[DD-RSH-CAM] zinc-blende GeSi (space group F-43m), Fe on Si's site: Fe–Ge nearest-neighbour bond length for charge 0 = 2.44 Å, iron displacement from the lattice site in the 0 charge state = 0.08 Å, Fe–Ge nearest-neighbour bond length for charge -1 = 2.43 Å, iron displacement from the lattice site in the -1 charge state = 0.06 Å, Fe–Ge nearest-neighbour bond length for charge -2 = 2.41 Å, iron displacement from the lattice site in the -2 charge state = 0.08 Å